[DFT (r2SCAN)] Na2SiO3 (Cmc21): formation energy = -2.56 eV per atom; vs observed: formation enthalpy -1554.9 kJ/mol (298 K)
[DFT (r2SCAN)] Ti3Nb (Pmmn): formation energy = 0.07 eV per atom
[DFT (r2SCAN)] Sn2Te5 (C2/m, no. 12): formation energy = -0.12 eV per atom
[r2SCAN+rVV10] MgZnSn2As4 (I-4, no. 82): formation energy = -0.32 eV per atom